{"compound": "Ga2Se2Te", "space_group": "I4_1md", "system": "ε_biax = +1.5% in the (001) plane", "method": "r2SCAN", "remark": "doubtful", "hole mass (harmonic mean over directions) [m_e]": 0.522}